Computed values

Compound & Space group & Case & Theory & Remark & Result \\
\hline
Sc₆Ga₂N & Fm3̄m & +1% (001) biaxial strain & r2SCAN meta-GGA & - & phonon resistivity ρph perpendicular to c at room temperature 77.79 uOhm cm; c-axis ρe-ph at room temperature 78.07 uOhm cm; e-ph coupling constant 0.487; electron MFP at room temperature 2.649 nm \\
Sr₂Ga₂Al & Immm & - & DFT (PBEsol) & - & ΔEf -0.35 eV per atom \\
Sr₂CdBi₂ & Cmc2₁ & - & DD-r2SCANH+SOC & - & calculated band gap 0.18 eV \\
KTlS₂ & P6̄m2 & - & PET-OMat-S (machine-learned potential) & - & incompressibility 17 GPa \\
LaFe₂C₂ & I4/mmm & - & HSE06 hybrid DFT & without LO-TO splitting & top zone-centre optical mode 622 1/cm \\
B₃P₂Bi & P3m1 & - & PET-OMat-S (machine-learned potential) & - & cell volume per atom 14.6 Å³ per atom \\
Cr₃Mo₂WB₆ & C2 & - & rev-vdW-DF2 & - & calculated band gap 0.00 eV \\
CoCu₂Al₃ & C2/m & - & MS-B86bl & - & density of states N(E) averaged over approximately EF ± 0.4 eV 0.378 states/eV per atom \\